At the DFT (PBEsol) level, the Co1 Pd1 (11$\bar{2}$0) surface (space group R$\bar{3}$m) (5.3 Å film) (remark: doubtful) shows a spin polarisation near the Fermi level of -76.84 %.